| Crystal | Space group | System | Theory | Result |
|---|---|---|---|---|
| Lu<sub>2</sub>NiO<sub>4</sub> | Fmmm | - | PBEsol+U | largest local magnetic moment (spin contribution) 1.677 Bohr magnetons |
| CdPb<sub>3</sub>Se<sub>2</sub>Te<sub>2</sub> | R3m | - | HSE06 | calculated band gap 1.02 eV |
| Ti2AlC MAX phase | P63/mmc | -2% uniaxial strain along [0001] | SevenNet-l3i5 (machine-learned potential) | mean atomic volume 13.8 Å3/atom |
| AgPdSn<sub>6</sub> | P-1 | - | HSE06 | density of states within about 0.2 eV of the Fermi energy 0.363 states/eV per atom |